Calculated properties

- orthorhombic CSi₆Sn₃ (Imm2, #44): r2SCAN+D3(BJ) formation energy from the elements 0.36 eV/atom
- orthorhombic Au₃Lu (Pmmn, #59): HSE06 hybrid DFT formation energy from the elements -0.71 eV/atom
- monoclinic Ag₃Ca₂In₂ (C2/m, #12): PET-MAD-S 1.6 (machine-learned potential) formation energy from the elements -0.33 eV/atom
- tetragonal S₄V₅ (I4/m, #87): r2SCAN meta-GGA formation energy from the elements -1.06 eV/atom